Computed values

[r²SCAN+rVV10] amorphous Al2O3 with a surface fluorine density of 7.2 nm⁻², surface Al atom (bonded to 5 O, and to F of the adsorbate; 5.5 Å below the adsorbate-free surface's top heavy atom) beside reacted HF (split into F (on Al) and H (on O)), adsorbed at an areal density of 0.90/nm² (remark: one small patch, and a learned potential made the glass; the surface is metastable, as it has a lower form; other products may be lower): shortest Al–O bond length = 1.81 Å, maximum Al–O bond length = 1.98 Å, interatomic distance of the Al-F bond (substrate to adsorbate) = 1.86 Å
[DFT-r2SCAN] Σ73 (830)[001] symmetric tilt grain boundary in fcc Al (remark: not checked against measurements): work of separation into two free surfaces = 1.66 J m⁻²
[r²SCAN+rVV10] clean Si(100)-p(2×2) with buckled dimers, gain peak (mostly the symmetric C-H stretch of CH3 bonded to N) in the infrared difference spectrum (after less before, reacting groups only, field normal to the surface, 20 cm-1 line width) of the step Hf(NEtMe)4 → Hf(NEtMe)3* + NEtMe*, 1.2 nm² supercell (remark: not checked against measurements; this method's intensities are noisy on Si and Ge, and weak ones by twofold or more; the product may have lower forms): IR intensity increase ΔI per cell, as one line of the same peak height = 48 km/mol
[rev-vdW-DF2] adsorbed InCl3 on clean RuAl(110), coverage 1.00 per nm², reacted: split into InCl (on Ru) and 2 × Cl (on Al and Ru), 2 In-Cl bonds opened (remark: the same calculation in r2SCAN+rVV10 missed its lab check; counts from the monomer, though the vapour can be largely dimers): energy of reactive adsorption from the gas phase, negative for exothermic adsorption = -4.17 eV
[ωB97M-V without VV10//ωB97X-D3(BJ)] gaseous SnF2I, name: difluoroiodotin: μ = 3.02 D
[ωB97M-V//ωB97X-D3(BJ)] the gas-phase dissociation ZrCpBr2⁻ → ZrBr2 + Cp⁻ (remark: not checked against measurements; a ground state's spin is unsure): E_diss at 0 K = 4.15 eV
[scalar-relativistic MP2] single gas-phase pair of neutral Nb and Ba atoms, most stable electronic state found within the spin-unrestricted approach (remark: unlike r2SCAN's): number of unpaired electrons (nα − nβ) at r = 2.2 Å = 1
[DFT-r2SCAN] InP (space group F-43m) doped with 7.3×10²⁰ cm⁻³ Te occupying 3.7% of the P sublattice, periodic dopant array, charge state q = 0, cell fixed to the undoped r2SCAN+rVV10 lattice, no SOC (remark: not checked against measurements): VBM energy of the doped crystal relative to the pristine VBM, after alignment at the host cores = -0.049 eV, spectral weight PKm(k) of the valence band edge state = 99 %, Te contribution to the valence band maximum = 3.3 %, CBM energy of the doped crystal relative to the pristine CBM, after alignment at the host cores = -0.032 eV, CBM spectral weight = 98 %, tellurium character of the conduction band edge = 0.8 %
[binary-encounter-Bethe (BEB) theory on Hartree-Fock orbitals with an ωB97M-V threshold] gaseous CuCl(NH3), name: amminechlorocopper (remark: not checked against measurements; its ionization threshold is unsure; Hartree-Fock's electronic state may differ from DFT's): total electron-impact ionization cross section Q_ion(70 eV) = 9.55 Å², total electron-impact ionization cross section Q_ion(100 eV) = 9.59 Å², total electron-impact ionization cross section Q_ion(200 eV) = 8.24 Å², total electron-impact ionization cross section Q_ion(500 eV) = 5.33 Å², total electron-impact ionization cross section Q_ion(1000 eV) = 3.39 Å²
[RPBE//rev-vdW-DF2] Co(iPr-amd) adsorbed on Si-terminated CoSi2(111), iPr-amd: N,N'-diisopropylacetamidinate (remark: the same calculation in rev-vdW-DF2 missed its lab check): formation energy (reference phases: Co(s), CH4(g), NH3(g), H2(g)) = 7.58 eV
[DFT-PBEsol] cubic Mo in Im-3m, cubic, zirconium replacing molybdenum at the pure edge (1/2)⟨111⟩ dislocation, b = 1/2⟨111⟩, line direction ⟨112⟩, slip plane (110), defect spacing of 7.7 Å along the line: dNN(Zr) in the bulk = 2.75 Å, Löwdin partial charge of Zr in bulk material = -0.11 e
[DFT-r2SCAN] a-InGaZnO4 model prepared by cooling at 3 K/ps, O atom (bonded to 1 Ga and 2 Zn; 2.87 Å from the defect) at interstitial H (charge -1; as a hydroxyl; nearest metals Ga at 2.4 Å, In at 2.6 Å, Ga at 2.7 Å, Ga at 2.9 Å and Zn at 3.1 Å) (remark: not checked against measurements; a learned potential made the glass; metals trap two of the electrons, and in HSE06 such forms are almost never as stable as charge +1; without the cell's charged background, about 0.2 eV higher per unit of positive charge; with the core hole its sign may differ): O 1s BE shift (initial state only) vs. mean O BE of the defect-free film = -0.29 eV, initial-state ΔBE(O 1s) vs. the same atom without the defect = -0.29 eV
[DFT-PBEsol] Pt, Mo_Pt (remark: this method missed its lab check): relaxation volume ΔV_rel = -0.3 Å3, rate of change of formation energy with (111) in-plane biaxial tensile strain = 4 meV/%, ∂E_form/∂ε for [100] uniaxial loading with free lateral relaxation, tensile strain positive = 1 meV/%
[DFT-r2SCAN] Hf0.5Zr0.5O2 (polar orthorhombic Pca2₁) doped with Mg on 3.12% of the cation sublattice and charge-balanced by vacancies on 1.56% of O sites, (001) thin film under -3% epitaxial strain, equal biaxial, one Zr16Hf15MgO63 SQS supercell, single-domain, Cartesian 1 along the longest lattice vector of the polar cell, 3 along +P with fluorite as the zero of polarization (remark: not checked against measurements; functionals disagree widely): d33,f along the film normal = -0.10 pm/V
[transition-state theory on CCSD(T)//PBE0-D3(BJ)] gas-phase reaction SbH2(NiPr2) → SbH + HNiPr2 (remark: not checked against measurements; the products need a change of spin): lg(k∞/s⁻¹) at T = 200 °C = -4.3, lg(k∞/s⁻¹) at T = 300 °C = -1.2, lg(k∞/s⁻¹) at T = 400 °C = 0.9
[transition-state theory on optB88-vdW//r²SCAN+rVV10] amorphous SiO2 surface bearing 4.1 OH groups per nm², reaction O-H* + RuO4 → O-RuO3(OH)* at a full inhibitor layer of 2,2,6,6-tetramethyl-3,5-heptanedione (enol) (bound by Hthd + OH* → C11H19O2* + H2O; 1.4 per nm²), 1.45 nm² supercell, gas pressure 10 Pa (remark: not checked against measurements; one patch of a glass that a learned potential made; the product can fall back, so it assumes a further step that takes 1 s; the reference layer relaxed to a lower form; the slab has a lower form; with estimated vibrations): base-10 logarithm of the per-site net rate in s⁻¹ at 150 °C, assuming no competing reactions = -18.8, base-10 logarithm of the per-site net rate in s⁻¹ at 250 °C, assuming no competing reactions = -17.6, base-10 logarithm of the per-site net rate in s⁻¹ at 350 °C, assuming no competing reactions = -16.7
[r²SCAN+rVV10] isolated slab with 6 metal-atom layers built from bulk antipolar Pbca Hf0.5Zr0.5O2 in the (100) orientation, layered order with alternate Hf and Zr planes, 10.0 × 5.2 × 5.1 Å reference cell for indices, +3% biaxial lattice strain, no surface passivation (remark: not checked against measurements): in-plane stress along the 5.21 Å cell edge in the bulk crystal at the same strain (tensile positive) = 11.50 GPa, σ22 for bulk material strained to match the film (axis 2 in-plane and perpendicular to the 5.21 Å cell edge, tension positive) = 12.40 GPa, magnitude of the in-plane shearing stress parallel to the cell's 5.21 Å side in a bulk crystal under identical strain = 0.00 GPa, tensile surface stress along the 5.21 Å in-plane lattice vector (compression negative) = -2.83 N/m, surface stress f⊥ (perpendicular to the 5.21 Å cell edge, positive for tension) = -0.47 N/m, absolute value of the shear surface stress τxy with x parallel to the 5.21 Å lattice vector = 0.00 N/m
[DFT-HSE06] O-deficient site (V_O) with added Cl close to the a-HfO2/a-In2O3 interface, 1.3 angstroms inside the In2O3 (amorphous) from interface 1 (remark: one site in one model; a nearby site is lower; a lower state of another sort isn't counted; a lower structure may be missing; not checked against measurements): Eb(Cl) at EF = EV of a-In2O3 (vs. free Cl atom, Eb > 0 means bound) = -0.96 eV, chlorine binding energy (positive when bound, relative to the free atom) for a midgap Fermi level in amorphous In2O3 = 0.06 eV, energy required to remove the Cl atom to a free atom, with the Fermi level at the CBM of amorphous In2O3 = 1.07 eV
[RPBE//rev-vdW-DF2] conversion of surface-bound cyclo[CH(O)CH2CH2CHCHCH] to cyclo[CCHCH(O)CH2CH2CH] by O adatoms, with OH* as co-product, on W(110): ΔE‡ from the separately adsorbed reactants = 1.52 eV
[DFT (LDA)] 5-layer stack of WS2 in AbA CaC BcB CaC AbA stacking, site letters run upward through the stack, cations lowercase and anions uppercase (remark: not checked against measurements): VBM relative to the vacuum level above = -5.369 eV, CBM vs. vacuum (top surface) = -4.410 eV
[optB88-vdW//rev-vdW-DF2] SiH2CH3* → CH3* + SiH2* on TiSi2(021) (C49, Si-term., a < c < b) (remark: not checked against measurements): energy of reaction with all species adsorbed separately = 0.09 eV
[non-spin-polarized r²SCAN+rVV10//rev-vdW-DF2] the reaction H2O* → OH* + H* on Mo5Si3(110) (remark: the same calculation in rev-vdW-DF2 missed its lab check; these minima needn't be the lowest): forward Eb with the local minimum just ahead of the TS on the path as initial state = 0.560 eV, reverse barrier from the local minimum just after the transition state = 0.885 eV
[r²SCAN+rVV10] a-WO3 surface (4.1 OH nm⁻²) representing the native oxide of tungsten, reaction Ru(C6H6)(chd) → Ru(C6H6)* + chd (Ru(C6H6)(chd) = (benzene)(1,3-cyclohexadiene)ruthenium), 1.46 nm² surface unit cell (remark: not checked against measurements; its electronic state is in doubt; may be too low, as electrons probably enter the slab's coarsely sampled conduction band; one patch of a glass that a learned potential made): E(separated products) − E(separated reactants) = 0.45 eV
[RPBE] Cl at the coincidence interface of Mo(001) with TiN(001), one solute atom per 0.79 nm², matched at 8:9 surface cells, rotated by 45°, TiN strained by -0.7% and -0.7% (remark: the same calculation in r2SCAN missed its lab check; an idealized interface, with no sites tried inside the TiN): ΔW_sep per solute atom (Rice-Wang), solute on the Mo fracture surface, negative for embrittlement = -3.54 eV
[LDA on r²SCAN+rVV10 geometries] a free-standing (111) film of 3 cation layers cut from brookite (Pbca) TiO2, indexed on a 9.2 × 5.4 × 5.1 Å cell, bare (remark: not checked against measurements): surface energy σ (mean of both faces) = 1.1 J m⁻², unsigned vacuum potential jump ΔV_vac between opposite faces = 0.00 eV
[ωB97M-V//ωB97X-D3(BJ)] gas-phase ion-pair formation e⁻ + InMe(CF3) → InMe⁺ + CF3⁻ + e⁻ (remark: not checked against measurements): thermochemical threshold Eth(0 K) = 6.83 eV
[ωB97M-V//r²SCAN+rVV10] fivefold site on the (01-12) surface of GaF3, reaction Ga(C2H5)* + 2 F* → Ga vacancy + GaF2(C2H5)(g) at a top Ga atom (originally bonded to 5 F), surface unit cell of 2.01 nm² (remark: not checked against measurements; a state may be metastable): energy required for desorption of the etch product = 3.71 eV
[PBE0-D3(BJ)//ωB97X-D3(BJ)] gas-phase ion-pair formation e⁻ + ZrCl3(NEt2) → ZrCl2(NEt2)⁺ (rearranged) + Cl⁻ + e⁻ (remark: not checked against measurements): thermochemical threshold Eth(0 K) = 7.91 eV
[transition-state theory on r²SCAN+rVV10] bare (100) face of TiN, reaction H2 → H* + H* (with one H going to the surface's N), 1.16 nm² supercell, gas pressure 10 Pa (remark: this method missed its lab check on barriers; the product can fall back, so it assumes a further step that takes 1 s; with estimated vibrations): base-10 logarithm of the per-site net rate in s⁻¹ at 150 °C, assuming no competing reactions = -17.5, base-10 logarithm of the per-site net rate in s⁻¹ at 250 °C, assuming no competing reactions = -16.1, base-10 logarithm of the per-site net rate in s⁻¹ at 350 °C, assuming no competing reactions = -15.2, base-10 logarithm of the per-site net rate in s⁻¹ at 450 °C, assuming no competing reactions = -14.5
[r²SCAN+rVV10] rearranged bare β-Ga2O3(010) after HF adsorption to a coverage of 5.1 nm⁻², surface unit cell of 1.37 nm² (remark: a rebuilt layer, which a real surface needn't reach): mean QTAIM (Bader) atomic charge in the starting surface, surface O subsequently bonded to 1 added H = -1.26 e, mean net atomic charge (Bader) after modification, surface O with 1 added H neighbours = -1.28 e, starting mean length of the surviving O–Ga back bonds at surface O to which 1 added H will be bonded = 1.881 Å, mean interatomic distance along intact O–Ga back bonds in the modified surface, for surface O binding 1 added H = 1.902 Å
[r²SCAN+rVV10] amorphous HfO2 surface bearing 6.7 OH groups per nm², reaction O-H* + Hf(MeCp)2Me(OMe) → O-Hf(MeCp)2(OMe)* + CH4 (Hf(MeCp)2Me(OMe) = methoxo(methyl)bis(methylcyclopentadienyl)hafnium) at a full inhibitor layer of butylphosphonic acid (bound by BuPO3H2 + OH* → PC4H10O3* + H2O; 3.3 per nm²), less one molecule per cell,, 1.19 nm² surface unit cell (remark: not checked against measurements; a product has no bond to the surface, and might desorb; a surface atom is drawn up, over an unknown barrier; one patch of a glass that a learned potential made): ΔE, separated reactants → adsorbed products = -1.64 eV
[ωB97M-V//ωB97X-D3(BJ)] gas-phase EI fragmentation pathway CoF(CO)3 + e⁻ → Co(CO)3 + F⁺ + 2e⁻ (remark: not checked against measurements; a ground state's spin is unsure): thermochemical threshold Eth(0 K) = 21.77 eV